First-principles data

With r2SCAN meta-GGA, we obtain for Lu₅Sn₃O (space group I4/mcm, #140) a volume magnetization μ_0M of 0.059 T and a Fermi-level spin polarization of 69 %.

With r2SCAN with spin–orbit coupling, we obtain for KZnInP₂ (space group C2/m, #12) a valence-band spin-splitting energy of 0.00 meV, a spin-splitting parameter α of the valence band of 0.00 eV Å, a conduction-band spin splitting of 0.00 meV and a spin-splitting coefficient α_CB of 0.00 eV Å.

Calculations on Ta₂CrCo₃ (space group R3̄m, #166) with r2SCAN meta-GGA yield a Ta 5d projected DOS at the Fermi level (states/eV per Ta atom) of 0.83, a Cr 3d projected DOS at the Fermi level (states/eV per Cr atom) of 0.56 and a Co 3d projected DOS at the Fermi level (states/eV per Co atom) of 0.79.

With r2SCAN+rVV10, we obtain for Th₆PSe₃S₂ (space group C2/m, #12) an average volume of thorium atoms by Bader partitioning of 23.4 Å3, an average volume of phosphorus atoms by Bader partitioning of 26.2 Å3, an average volume of selenium atoms by Bader partitioning of 28.1 Å3 and an average volume of sulfur atoms by Bader partitioning of 23.9 Å3.

Calculations on Ni₄InSn₆ (space group I4̄2m, #121) with r2SCAN meta-GGA yield a density of electronic states at ε_F of 0.53 per eV per atom.

Calculations on C₁₈H₃₂Cl₂N₁₂O₄Zn (space group P1̄, #2) with r2SCAN+rVV10 yield a nearest-neighbour bond length d(O–H) of 0.96 Å, a nearest-neighbour bond length d(N–H) of 1.01 Å, a nearest-neighbour bond length d(C–H) of 1.07 Å, a nearest-neighbour bond length d(C–N) of 1.32 Å, a nearest-neighbour bond length d(H–Cl) of 2.12 Å and a nearest-neighbour bond length d(Zn–N) of 2.17 Å.

With r2SCAN meta-GGA, we obtain for Y4GaSe2S (space group P2/m) a real part of the dielectric function at 633 nm of 0.54 and an imaginary part of the dielectric constant at a wavelength of 633 nm of 8.6.

With r2SCAN meta-GGA, we obtain for BaAl₂(P₂O₇)₂ (space group P1̄, #2) a number of electrons in occupied 5p states per Ba atom of 5.9, a barycentre of the filled part of the Ba 5p band referenced to the valence band edge E_v of -10.34 eV, a number of electrons in occupied 3p states per Al atom of 0.8, a barycentre of the filled part of the Al 3p band referenced to the valence band edge E_v of -5.48 eV, a number of electrons in occupied 3p states per P atom of 1.1 and a barycentre of the filled part of the P 3p band referenced to the valence band edge E_v of -5.42 eV.

With r2SCAN meta-GGA, we obtain for LaRhZnGe₂ (space group I4̄m2, #119) an ε_2^inter(0.5 eV) of 44, an ε_2^inter(0.75 eV) of 35, an ε_2^inter(1 eV) of 30, an ε_2^inter(1.25 eV) of 17, an ε_2^inter(1.5 eV) of 22 and an ε_2^inter(2 eV) of 18.

With r2SCAN meta-GGA, we obtain for CuZn3 (space group Cmcm) a density of electronic states at ε_F of 0.21 per eV per atom.

Calculations on ZnFeNpO₆ (space group P3̄1c, #163) with r2SCAN+U yield a m_h (∥ ab) of 5.3 m0 and a hole effective mass along c of 8.7 m0.

Calculations on Y₃Pt₄Si₄ (space group Immm, #71) with r2SCAN meta-GGA yield a nearest-neighbour bond length d(Pt–Si) of 2.35 Å, a shortest Si–Si bond length of 2.36 Å, a nearest-neighbour bond length d(Y–Pt) of 3.10 Å and a nearest-neighbour bond length d(Y–Si) of 3.11 Å.